Calculated properties

Task: estimate the detailed balance with unit sticking on optB88-vdW//rev-vdW-DF2 result for MoOI adsorbed on Mo(110) (remark: the same calculation in rev-vdW-DF2 missed its lab check on binding energies).
Answer: log10 of the desorption rate constant in s⁻¹ at 200 °C -48.8, log10 of the desorption rate constant in s⁻¹ at 300 °C -37.0 and log10 of the desorption rate constant in s⁻¹ at 400 °C -28.8

Task: estimate the detailed balance with unit sticking on optB88-vdW//rev-vdW-DF2 result for ring-closed CH2CH2CH2CHCH adsorbed on the silicon-terminated (111) face of CoSi2 (remark: the same calculation in rev-vdW-DF2 missed its lab check on binding energies).
Answer: log10 of the desorption rate constant in s⁻¹ at 200 °C 10.7, log10 of the desorption rate constant in s⁻¹ at 300 °C 11.9 and log10 of the desorption rate constant in s⁻¹ at 400 °C 12.8

Q: What does detailed balance with unit sticking on r2SCAN+rVV10//rev-vdW-DF2 give for AlH(CH3)2 adsorbed on the Al-terminated Al3Ta(110) surface (remark: the same calculation in rev-vdW-DF2 missed its lab check on binding energies)?
A: The log10 of the desorption rate constant in s⁻¹ at 200 °C is -1.7, the log10 of the desorption rate constant in s⁻¹ at 300 °C is 1.8 and the log10 of the desorption rate constant in s⁻¹ at 400 °C is 4.2.

Q: What does detailed balance with unit sticking on optB88-vdW//rev-vdW-DF2 give for HCN adsorbed on Al-terminated RuAl(100) (remark: the same calculation in rev-vdW-DF2 missed its lab check on binding energies)?
A: The log10 of the desorption rate constant in s⁻¹ at 200 °C is 1.8, the log10 of the desorption rate constant in s⁻¹ at 300 °C is 4.5 and the log10 of the desorption rate constant in s⁻¹ at 400 °C is 6.4.

Task: estimate the detailed balance with unit sticking on r2SCAN+rVV10//rev-vdW-DF2 result for CH3 adsorbate on the silicon-terminated (112) face of tetragonal-phase MoSi2 (remark: the same calculation in rev-vdW-DF2 missed its lab check on binding energies).
Answer: log10 of the desorption rate constant in s⁻¹ at 200 °C -12.3, log10 of the desorption rate constant in s⁻¹ at 300 °C -7.3 and log10 of the desorption rate constant in s⁻¹ at 400 °C -3.9

Q: What does detailed balance with unit sticking on rev-vdW-DF2 give for Al(CH3CH(CH2)CH3)2(acac) adsorbed on Al-terminated θ-CuAl2(001) (acac: acetylacetonate) (remark: this method missed its lab check on binding energies)?
A: The log10 of the desorption rate constant in s⁻¹ at 200 °C is -0.4, the log10 of the desorption rate constant in s⁻¹ at 300 °C is 3.3 and the log10 of the desorption rate constant in s⁻¹ at 400 °C is 5.9.

Task: estimate the detailed balance with unit sticking on r2SCAN+rVV10//rev-vdW-DF2 result for Al(CH3)Cl2 adsorbed on Al/Sc-terminated Al3Sc(111) (remark: the same calculation in rev-vdW-DF2 missed its lab check on binding energies).
Answer: log10 of the desorption rate constant in s⁻¹ at 200 °C -1.3, log10 of the desorption rate constant in s⁻¹ at 300 °C 1.7 and log10 of the desorption rate constant in s⁻¹ at 400 °C 3.9

Q: What does detailed balance with unit sticking on optB88-vdW//rev-vdW-DF2 give for HCHO on the (10-11) surface of ruthenium (remark: the same calculation in rev-vdW-DF2 missed its lab check on binding energies)?
A: The log10 of the desorption rate constant in s⁻¹ at 200 °C is -1.9, the log10 of the desorption rate constant in s⁻¹ at 300 °C is 1.4 and the log10 of the desorption rate constant in s⁻¹ at 400 °C is 3.8.

Q: What does detailed balance with unit sticking on r2SCAN+rVV10//rev-vdW-DF2 give for HF adsorbed on Ir(111) (remark: the same calculation in rev-vdW-DF2 missed its lab check on binding energies)?
A: The log10 of the desorption rate constant in s⁻¹ at 200 °C is 11.3, the log10 of the desorption rate constant in s⁻¹ at 300 °C is 11.6 and the log10 of the desorption rate constant in s⁻¹ at 400 °C is 11.7.

Q: What does detailed balance with unit sticking on r2SCAN+rVV10//rev-vdW-DF2 give for CH2CCH2 on the (111) surface of copper (remark: the same calculation in rev-vdW-DF2 missed its lab check on binding energies)?
A: The log10 of the desorption rate constant in s⁻¹ at 200 °C is 6.8, the log10 of the desorption rate constant in s⁻¹ at 300 °C is 8.5 and the log10 of the desorption rate constant in s⁻¹ at 400 °C is 9.7.

Q: What does detailed balance with unit sticking on rev-vdW-DF2 give for AlH(CH3)2(ads) on CoAl(110) with Al/Co termination (remark: this method missed its lab check on binding energies; some starts fell apart, so it may be short-lived)?
A: The log10 of the desorption rate constant in s⁻¹ at 200 °C is -9.7, the log10 of the desorption rate constant in s⁻¹ at 300 °C is -5.1 and the log10 of the desorption rate constant in s⁻¹ at 400 °C is -1.9.

Q: What does detailed balance with unit sticking on optB88-vdW//rev-vdW-DF2 give for Rh(CH2CHCH2)3 on the (211) surface of rhodium (remark: the same calculation in rev-vdW-DF2 missed its lab check on binding energies; some starts fell apart, so it may be short-lived)?
A: The log10 of the desorption rate constant in s⁻¹ at 200 °C is -27.0, the log10 of the desorption rate constant in s⁻¹ at 300 °C is -19.2 and the log10 of the desorption rate constant in s⁻¹ at 400 °C is -13.7.

Q: What does detailed balance with unit sticking on r2SCAN+rVV10//rev-vdW-DF2 give for CO2 on β-Mo2N(001) with both Mo and N atoms in the terminating layer (remark: the same calculation in rev-vdW-DF2 missed its lab check on binding energies)?
A: The log10 of the desorption rate constant in s⁻¹ at 200 °C is -6.6, the log10 of the desorption rate constant in s⁻¹ at 300 °C is -2.6 and the log10 of the desorption rate constant in s⁻¹ at 400 °C is 0.2.

Task: estimate the detailed balance with unit sticking on RPBE//rev-vdW-DF2 result for CH2CO adsorbed on W(110) (remark: the same calculation in rev-vdW-DF2 missed its lab check on binding energies).
Answer: log10 of the desorption rate constant in s⁻¹ at 200 °C -2.8, log10 of the desorption rate constant in s⁻¹ at 300 °C 0.8 and log10 of the desorption rate constant in s⁻¹ at 400 °C 3.3

Q: What does detailed balance with unit sticking on rev-vdW-DF2 give for HF adsorbed at the Al-terminated γ-TiAl(110) surface (remark: this method missed its lab check on binding energies; some starts fell apart, so it may be short-lived)?
A: The log10 of the desorption rate constant in s⁻¹ at 200 °C is 11.1, the log10 of the desorption rate constant in s⁻¹ at 300 °C is 11.4 and the log10 of the desorption rate constant in s⁻¹ at 400 °C is 11.7.

Task: estimate the detailed balance with unit sticking on optB88-vdW//rev-vdW-DF2 result for Si3H8 adsorbed on Si-terminated IrSi(011) (axes b < a < c) (remark: the same calculation in rev-vdW-DF2 missed its lab check on binding energies; some starts fell apart, so it may be short-lived).
Answer: log10 of the desorption rate constant in s⁻¹ at 200 °C 10.4, log10 of the desorption rate constant in s⁻¹ at 300 °C 11.5 and log10 of the desorption rate constant in s⁻¹ at 400 °C 12.2